Calculated properties

We ran RPBE//rev-vdW-DF2 on the reaction RhCp(CO)2* + O* → Rh(CO)2* + cyclo[CH(O)CHCHCHCH]* on Rh(111) (remark: this method puts whole depositions too far uphill) and found that its reaction energy (each species adsorbed separately) is 0.71 eV.
When a surface Ti atom (bonded to 2 O and 3 N, and to O of the adsorbate; 1.1 Å below the adsorbate-free surface's top heavy atom; one of 3 alike) beside reacted OH (split into O (on Ti) and H2O (with OH from the slab, with no bond to the surface)) on TiN(111), with a full layer of O in the places of the next N, and H on one O in three (coverage 1.08 per nm²) is calculated with r²SCAN on r²SCAN+rVV10 geometries (remark: an idealized termination; other products may be lower), the Bader charge of Ti (ground state) is 2.04 e and the Bader charge of Ti (with the core hole, counting its charge) is 1.66 e.